Simulation summary

MgAg2SnSe4 [I-42m, No. 121]; TASK; me*: 0.20 m_0